First-principles data

TaVN2 in P-6m2 was studied in GGA-PBE, where its Hill shear modulus equals 236.6 GPa, its aggregate Young's modulus Y (VRH) equals 571.8 GPa, its elastic stiffness constant C11 equals 608.2 GPa, its elastic stiffness constant C12 equals 186.1 GPa, its elastic stiffness constant C13 equals 132.0 GPa and its elastic stiffness constant C33 equals 838.6 GPa.
Within PBE+U, CdCoCr4O8 in F-43m is found to have an E_form of -2.12 eV/atom.
Within r2SCAN meta-GGA, ordered WSe1.5Te0.5 in P3m1, #156 (remark: doubtful: it includes the strain energy of another functional's geometry) is found to have an E_form of -0.43 eV/atom.
LaYCF in R3m, #160 was studied in GGA-PBEsol, where its lattice parameter a equals 3.603 Å, its c-axis length equals 18.37 Å, its density ρ equals 6.242 g/cm3 and its mean nearest-neighbor separation equals 2.492 Å.
Within DFT-LDA, a two-dimensional (2D) nanosheet of SnBiGaSe4 (lattice parameters set to SnBiSbSe4 values) (remark: doubtful) is found to have an ionization potential (IP) of 5.69 eV.
Within HSE06 hybrid DFT, TiO2 (titanium dioxide) in P3221, #154 is found to have a calculated band gap of 4.99 eV. As measured, TiO2 (anatase, I41/amd) has a band gap of 3.2 eV.
PdP2 (palladium diphosphide) in C2/c, #15 was studied in GGA-PBE, where its lowest zone-center optical phonon frequency (negative if imaginary) equals 115.4 cm-1.
Within GGA-PBE, ordered Ta0.5Nb0.5N in P-6, #174 (ε_[0001] = -1.5%, uniaxial) is found to have a density of states within about 0.4 eV of the Fermi energy of 0.125 states/eV per atom, an energy relative to the unstrained structure of 4.828 meV/atom and an axial stress under uniaxial loading (tensile positive) of -8.889 GPa.
ScIn2AlO6 in R3, #146 was studied in MS2 (remark: doubtful: it includes the strain energy of another functional's geometry), where its E_form equals -2.56 eV/atom.
BN (boron nitride) in Fmm2, #42 (at 2 GPa) was studied in rev-vdW-DF2, where its calculated band gap equals 3.09 eV. In experiments on BN (hexagonal, P63/mmc) at ambient pressure, the band gap is 5.97 eV (bulk).
ScAl5N6 in R3, #146 was studied in GGA-PBEsol, where its E_form equals -1.46 eV/atom.
PbHgSeTe in R3m, #160 was studied in GGA-PBE, where its volume equals 30.3 Å³ per atom.